Calculated properties

We ran DFT-r2SCAN on a Zn atom (bonded to 4 O at 1.91 to 2.00 Å) in Ga-Zn-O in the amorphous phase (Ga:Zn at. ratio 1:2) (quenched structure 3, no defects) (remark: such values missed their lab check; a learned potential made the glass) and found that its quadrupole coupling C_Q of ⁶⁷Zn is 14.9 MHz and its field-gradient asymmetry η is 0.52. We ran HSE06 on r2SCAN geometries on a Zn atom (bonded to 4 O at 1.88 to 2.03 Å) in amorphous In-Ga-Zn oxide (In:Ga:Zn = 2:3:1) (defect-free, quenched sample 7) (remark: such values missed their lab check; a learned potential made the glass) and found that its quadrupole coupling C_Q of ⁶⁷Zn is -22.1 MHz. We ran HSE06 on r2SCAN geometries on a Zn atom (bonded to 4 O at 1.89 to 2.00 Å) in amorphous multicomponent oxide with In, Ga and Zn cations in a mole ratio of 2:1:3 (quenched structure 5, no defects) (remark: such values missed their lab check; a learned potential made the glass) and found that its quadrupole coupling C_Q of ⁶⁷Zn is -20.1 MHz. When a Zn atom (bonded to 4 O; 3.51 Å from the defect) at an O vacancy with one H 2.4 Å away (charge -1; as H on metal; the missing O was bonded to 2 In and 2 Zn; the metals nearest to the vacant site are In at 1.8 Å, Zn at 2.2 Å, In at 2.4 Å, Zn at 2.4 Å and Zn at 3.5 Å) in amorphous In-Zn oxide (In:Zn = 1:2) is calculated with HSE06 on r2SCAN geometries (remark: such values missed their lab check; a learned potential made the glass; it may ionize in a larger cell; metals trap two of the electrons, and in HSE06 such forms are almost never as stable as charge +1), the quadrupole coupling C_Q of ⁶⁷Zn is -16.2 MHz.